DFT results

PBE run on ordered Cd₀.₂₅Zn₀.₇₅Se in P3m1, No. 156 finished: polycrystalline shear modulus in the Voigt-Reuss-Hill approximation = 22.27 GPa, E_VRH = 58.54 GPa, elastic constant C11 = 82.12 GPa, elastic constant C12 = 39.18 GPa, elastic constant C13 = 32.32 GPa
PBE run on zinc-blende ZnTe finished: polycrystalline shear modulus in the Voigt-Reuss-Hill approximation = 22.21 GPa, E_VRH = 56.90 GPa, elastic constant C11 = 62.79 GPa, elastic constant C12 = 33.53 GPa, elastic constant C44 = 29.38 GPa; vs observed: shear modulus = 23.5 GPa, Young's modulus = 61 GPa (literature aggregate value), C11 = 71.3 GPa (300 K), C12 = 40.9 GPa (cubic), C44 = 31.2 GPa (300 K)
PET-OMat-S (machine-learned potential) run on MgLiBi in P4/nmm, No. 129 finished: polycrystalline shear modulus in the Voigt-Reuss-Hill approximation = 15.95 GPa, E_VRH = 41.69 GPa, elastic constant C11 = 60.26 GPa, elastic constant C12 = 29.71 GPa, elastic constant C13 = 21.41 GPa, elastic constant C33 = 58.66 GPa
MACE-MPA-0 (machine-learned potential) run on SrCeH6 in R-3m finished: polycrystalline shear modulus in the Voigt-Reuss-Hill approximation = 50.24 GPa, E_VRH = 116.9 GPa, elastic constant C11 = 144.2 GPa, elastic constant C12 = 26.19 GPa, elastic constant C13 = 7.87 GPa, elastic constant C33 = 148.8 GPa
MACE-MPA-0 (machine-learned potential) run on TiSiC₂ in R3m, No. 160 finished: polycrystalline shear modulus in the Voigt-Reuss-Hill approximation = 59.42 GPa, E_VRH = 158.4 GPa, elastic constant C11 = 285.8 GPa, elastic constant C12 = 155.2 GPa, elastic constant C13 = 85.35 GPa, elastic constant C33 = 230.1 GPa
PET-OMat-S (machine-learned potential) run on HfMoCN in R3m, No. 160 finished: polycrystalline shear modulus in the Voigt-Reuss-Hill approximation = 150.1 GPa, E_VRH = 380.1 GPa, elastic constant C11 = 484.1 GPa, elastic constant C12 = 188.2 GPa, elastic constant C13 = 170.6 GPa, elastic constant C33 = 421.0 GPa
optB88-vdW run on GeSSe in P3m1, No. 156 finished: polycrystalline shear modulus in the Voigt-Reuss-Hill approximation = 19.81 GPa, E_VRH = 50.61 GPa, elastic constant C11 = 118.9 GPa, elastic constant C12 = 39.36 GPa, elastic constant C13 = 17.07 GPa, elastic constant C33 = 32.60 GPa
MACE-MPA-0+D3(BJ) (machine-learned potential) run on AsSbSeTe₂ in R3m, No. 160 finished: polycrystalline shear modulus in the Voigt-Reuss-Hill approximation = 15.75 GPa, E_VRH = 39.17 GPa, elastic constant C11 = 73.53 GPa, elastic constant C12 = 22.98 GPa, elastic constant C13 = 20.17 GPa, elastic constant C33 = 18.48 GPa
SevenNet-0 (machine-learned potential) run on LiAgCuSe₂ in C2/m, No. 12 finished: polycrystalline shear modulus in the Voigt-Reuss-Hill approximation = 14.64 GPa, E_VRH = 39.61 GPa
MACE-MPA-0 (machine-learned potential) run on ZrNb₅ in P2/m, No. 10 finished: polycrystalline shear modulus in the Voigt-Reuss-Hill approximation = 25.26 GPa, E_VRH = 71.61 GPa
PBE+D3(BJ) run on sylvite (potassium chloride) finished: polycrystalline shear modulus in the Voigt-Reuss-Hill approximation = 11.06 GPa, E_VRH = 28.33 GPa, elastic constant C11 = 52.39 GPa, elastic constant C12 = 6.13 GPa, elastic constant C44 = 6.41 GPa; vs observed: shear modulus = 9.9 GPa (single crystal, geometric mean [C44(C11-C12)/2]^1/2 from single-crystal stiffnesses), Young's modulus = 24.1 GPa, C11 = 40.69 GPa (NaCl type, single crystal, 298 K, adiabatic), C12 = 7.1 GPa (NaCl type, single crystal, 298 K), C44 = 6.25 GPa (single crystal, 293 K, ultrasonic)
MACE-MPA-0 (machine-learned potential) run on HfSi₂O₆ in C2/c, No. 15 finished: polycrystalline shear modulus in the Voigt-Reuss-Hill approximation = 54.54 GPa, E_VRH = 137.2 GPa, Poisson's ratio (Voigt–Reuss–Hill average) = 0.258, longitudinal wave velocity of the polycrystalline aggregate = 5.961 km s⁻¹, polycrystalline transverse sound velocity = 3.404 km s⁻¹, elastic-constant Debye temperature T_D = 479.4 K